Computed values

formula & space group & theory & result \\
\hline
intermetallic Ni2Be (101) & #139 & r²SCAN & electron work function 4.57 eV \\
zinc aluminum telluride (Zn3Al2Te6) & #146 & r²SCAN & magnetic moment 0.00 μB/atom \\